First-principles data

Compound	Case	Method	Remark	Result
reaction N2H4* → 2 NH2* on Ru(0001) precovered with 1.3 PhEt per nm²	1.59 nm² cell, PhEt: ethylbenzene	harmonic transition-state theory on r²SCAN+rVV10//rev-vdW-DF2	the same calculation in rev-vdW-DF2 missed its lab check on clean surfaces' barriers; any barrier to entering the layer is left out	log10 of the probability of reaction per impinging gas molecule at 300 °C, provided the layer does not block it 0.0
AlH2I* dissociation to AlHI* + H* at the (110) surface of molybdenum	-	harmonic transition-state theory on r²SCAN+rVV10//rev-vdW-DF2	the same calculation in rev-vdW-DF2 missed its lab check on barriers	log10 of the reactive sticking coefficient at 300 °C 0.0
dissociation of adsorbed CH3CH(CH3)OH into adsorbed CH3CH(CH2)OH and H on PF3-precovered Rh(111) (3.0 PF3 per nm²)	slab area 1.01 × 10⁻¹⁴ cm² per cell	harmonic transition-state theory on rev-vdW-DF2	this method missed its lab check on clean surfaces' barriers; any barrier to entering the layer is left out; may be too fast, as any rise to the separated fragments isn't counted	log10 of the probability of reaction per impinging gas molecule at 300 °C, provided the layer does not block it -2.1